Calculated properties

## triclinic Cs2TeSeS4 (P1)
r2SCAN results
remark: doubtful
one-third of the trace of the high-frequency dielectric tensor: 6.811
direction-averaged n(0): 2.610

## tetragonal Al2IrCoBe8 (P-4m2), 1/1 superlattice
PET-OMat-S (machine-learned potential) results
enthalpy of formation: -0.46 eV per atom

## AgCuAuI2Br2 (C2), 1 + 1 superlattice
r2SCAN results
enthalpy of formation: -0.33 eV per atom

## Mg2TaPt3 (P4/mmm)
TM results
remark: doubtful: it includes the strain energy of another functional's geometry
enthalpy of formation: -0.70 eV per atom

## orthorhombic WNbC2 (Pmc21), 4/4 superlattice
r2SCAN results
D_calc: 11.35 g cm⁻³
mean distance to the closest neighbouring atom: 2.215 angstrom
length of lattice vector a: 2.851 angstrom
length of lattice vector b: 11.96 angstrom
c-axis lattice parameter: 5.163 angstrom
mean nearest-neighbour (NN) distance of tungsten for a coordination number of 6: 2.213 angstrom

## orthorhombic NiTa (Pmma)
PBEsol+DMFT results
maximum PM-phase persistent d-shell moment: 0.080 μB
max. instantaneous d moment: 1.061 μB
quasiparticle mass renormalization: 1.155

## SnS2 (I-42d)
PBEsol results
directionally averaged hole effective mass (harmonic mean): 0.558 m₀

## orthorhombic Al4IrCu (Pmmn), 2/2 superlattice
HSE06 results
enthalpy of formation: -0.50 eV per atom